{"formula": "hydroxylated (-111) surface of monoclinic HfO₂, bearing 2.3 terminal and 2.3 bridging OH groups per square nanometre", "case": "reaction O-H* + Hf(OMe)4 → O-Hf(OMe)3* + MeOH (first ligand exchange), surface cell area 1.31 nm²", "xc": "r2SCAN+rVV10", "length of the newly formed Hf-O bond in the product [Å]": 2.07}